{"compound": "La₄AsPTe₂", "space_group": "Pmm2", "system": "(001) plane strained biaxially by -2%", "method": "DFT-r2SCAN", "lattice constant a [Å]": 4.308, "lattice constant b [Å]": 6.193, "lattice constant c [Å]": 9.221, "density [g/cm³]": 6.187, "mean distance to the nearest neighbour [Å]": 3.010, "shortest distance from As to its first shell of neighbours [Å]": 2.984}